compound; theory; remark; result
Mg60Ni21Al19 amorphous alloy (at.%); DFT (r2SCAN); "a learned potential made the glass; this method failed its lab check"; total thermal conductivity at 600 K 16.8 W/(m·K)
Zr74Ir26 amorphous alloy (at.%); DFT (r2SCAN); "a learned potential made the glass; this method failed its lab check"; "total thermal conductivity at 100 K 1.94 W/(m·K); total thermal conductivity at 150 K 2.74 W/(m·K); total thermal conductivity at 200 K 3.52 W/(m·K); total thermal conductivity at 250 K 4.29 W/(m·K); total thermal conductivity at 400 K 6.62 W/(m·K); total thermal conductivity at 500 K 8.18 W/(m·K)"
amorphous Ta80Si20; DFT (r2SCAN); "a learned potential made the glass; this method failed its lab check"; "total thermal conductivity at 100 K 1.79 W/(m·K); total thermal conductivity at 150 K 2.52 W/(m·K); total thermal conductivity at 200 K 3.23 W/(m·K); total thermal conductivity at 250 K 3.94 W/(m·K); total thermal conductivity at 400 K 6.05 W/(m·K); total thermal conductivity at 500 K 7.48 W/(m·K)"
Ni58Zr35Si7 amorphous alloy (at.%); DFT (r2SCAN); "a learned potential made the glass; this method failed its lab check"; total thermal conductivity at 600 K 9.07 W/(m·K)
Ni59Al22Nb12W7 amorphous alloy (at.%); DFT (r2SCAN); "a learned potential made the glass; some cells are partly ordered; this method failed its lab check"; "total thermal conductivity at 100 K 2.06 W/(m·K); total thermal conductivity at 150 K 2.94 W/(m·K); total thermal conductivity at 200 K 3.75 W/(m·K); total thermal conductivity at 250 K 4.54 W/(m·K); total thermal conductivity at 400 K 6.85 W/(m·K); total thermal conductivity at 500 K 8.39 W/(m·K)"
amorphous Mo67Si33; DFT (r2SCAN); "a learned potential made the glass; some cells are partly ordered; this method failed its lab check"; total thermal conductivity at 600 K 10.1 W/(m·K)
W64Y36 amorphous alloy (at.%); DFT (r2SCAN); "a learned potential made the glass; the alloy has partly unmixed; this method failed its lab check"; total thermal conductivity at 600 K 8.64 W/(m·K)
W59Cu41 amorphous alloy (at.%); DFT (r2SCAN); "a learned potential made the glass; this method failed its lab check"; "total thermal conductivity at 100 K 2.04 W/(m·K); total thermal conductivity at 150 K 2.91 W/(m·K); total thermal conductivity at 200 K 3.75 W/(m·K); total thermal conductivity at 250 K 4.59 W/(m·K); total thermal conductivity at 400 K 7.12 W/(m·K); total thermal conductivity at 500 K 8.83 W/(m·K)"
Ni64Zr19Ti17 amorphous alloy (at.%); DFT (r2SCAN); "a learned potential made the glass; some cells are partly ordered; this method failed its lab check"; "total thermal conductivity at 100 K 1.99 W/(m·K); total thermal conductivity at 150 K 2.82 W/(m·K); total thermal conductivity at 200 K 3.60 W/(m·K); total thermal conductivity at 250 K 4.35 W/(m·K); total thermal conductivity at 400 K 6.53 W/(m·K); total thermal conductivity at 500 K 7.96 W/(m·K)"
Mo46Al20B34 amorphous alloy (at.%); DFT (r2SCAN); "a learned potential made the glass; this method failed its lab check"; total thermal conductivity at 600 K 7.97 W/(m·K)
amorphous W76P24; DFT (r2SCAN); "a learned potential made the glass; this method failed its lab check"; total thermal conductivity at 600 K 9.21 W/(m·K)
Mo42Cu36Al22 amorphous alloy (at.%); DFT (r2SCAN); "a learned potential made the glass; the alloy has partly unmixed; this method failed its lab check"; total thermal conductivity at 600 K 10.1 W/(m·K)
W49Zn29Al22 amorphous alloy (at.%); DFT (r2SCAN); "a learned potential made the glass; some cells are partly ordered; this method failed its lab check"; total thermal conductivity at 600 K 7.98 W/(m·K)
amorphous Ca59Zr20Mg16P5; DFT (r2SCAN); "a learned potential made the glass; the alloy has partly unmixed; this method failed its lab check"; "total thermal conductivity at 100 K 2.03 W/(m·K); total thermal conductivity at 150 K 2.91 W/(m·K); total thermal conductivity at 200 K 3.78 W/(m·K); total thermal conductivity at 250 K 4.64 W/(m·K); total thermal conductivity at 400 K 7.24 W/(m·K); total thermal conductivity at 500 K 8.97 W/(m·K)"
Zr40Cu35Al15Ni10 amorphous alloy (at.%); DFT (r2SCAN); "a learned potential made the glass; this method failed its lab check"; total thermal conductivity at 600 K 8.84 W/(m·K)
a-Ni53Ir29Si5N13 (at.%); DFT (r2SCAN); "a learned potential made the glass; this method failed its lab check"; total thermal conductivity at 600 K 12.1 W/(m·K)